## amorphous phase of In-Ga-Zn-O with 10:1:1 cation stoichiometry, In atom (bonded to 5 O; 3.09 Å from the defect) at interstitial H (charge -1; as H on metal; nearest metals In at 1.9 Å, In at 2.2 Å, Ga at 2.9 Å, Zn at 2.9 Å and In at 3.1 Å)
r²SCAN results
remark: not checked against measurements; a learned potential made the glass; usually not the lowest form at this charge; without the cell's charged background, about 0.2 eV higher per unit of positive charge; with the core hole its sign may differ
ΔEB(In 1s, initial state) with respect to the pristine-film In average: 0.11 eV
initial-state ΔBE(In 1s) vs. the same atom without the defect: 0.06 eV